Compound; Symmetry; Theory; Result
tetragonal plutonium selenide (PuSe₂); P4/nmm, No. 129; r2SCAN meta-GGA; "ρλ along the worst axis 530 ×10⁻¹⁶ Ω m²; spin polarization of the current -45 %"
monoclinic ordered Mg₀.₅Zn₀.₅Zr; Cm, No. 8; r2SCAN meta-GGA; "L* value 80; colour parameter a* -1; CIE b* 3; C*_ab 4"